Computed values

According to HSE06 hybrid DFT, tetragonal Tl<sub>4</sub>CuIr<sub>3</sub>La<sub>2</sub> (P-4m2) has a formation energy of -0.15 eV per atom.

At the r2SCAN meta-GGA level, trigonal Ga<sub>5</sub>InP<sub>2</sub>Sb<sub>4</sub> (P3m1) shows a formation energy of -0.21 eV per atom.

According to RPA@r2SCAN, LaRhSiP (P4/nmm) has a formation energy of -1.18 eV per atom.

According to SevenNet-l3i5 (machine-learned potential), tetragonal Ni<sub>2</sub>Co<sub>2</sub>Fe<sub>3</sub>Mn<sub>3</sub> (P4mm) has a formation energy of -0.04 eV per atom.

At the rVV10 level, C16H14IN3O2 (P1) (remark: doubtful: the cell isn't fully relaxed) shows a formation energy of -0.12 eV per atom.

According to GGA-PBEsol, hexagonal CuEuAs (P-62m) has a formation energy of -0.78 eV per atom.

At the r2SCAN meta-GGA level, tetragonal SnNi<sub>4</sub>Sb (P4mm) shows a formation energy of -0.10 eV per atom.

According to DFT-LDA, orthorhombic W<sub>2</sub>TaC (Cmmm) (remark: doubtful: it includes the strain energy of another functional's geometry) has a formation energy of -0.09 eV per atom.

According to DFT-LDA, monoclinic Ga<sub>6</sub>NPAs<sub>4</sub> (Pm) has a formation energy of -0.31 eV per atom.

According to TPSS, cubic GaBaO<sub>3</sub> (Pm-3m) has a formation energy of -2.01 eV per atom.

According to rev-vdW-DF2, monoclinic PtW<sub>3</sub>S<sub>6</sub>Se<sub>2</sub> (C2/m) has a formation energy of -0.52 eV per atom.

At the r2SCAN meta-GGA level, rhombohedral YRuF<sub>6</sub> (R-3m) shows a formation energy of -2.92 eV per atom.